DFT results

Compound & Symmetry & System & Theory & Surface formation energy [J m⁻²] \\
\hline
Fe₂Co₂Al intermetallic & R3̄m & (011̄5) slab & DFT-r2SCAN & 2.40 \\